DFT results

At the r2SCAN+rVV10 shifted to the HSE06 gap level, SnPuLiCl₆ in P3̄1c shows a long-wavelength limit of the optical refractive index n_∞ of 1.85, a high-frequency dielectric constant of 3.41, a refractive index n (λ = 589 nm) of 1.88, a Δn (long-wavelength limit) of 0.022, an optical anisotropy Δn (589 nm) of 0.022 and a V-number of 31.
According to HSE, Na3CrV3S8 in R3m has a computed band gap of 0.91 eV.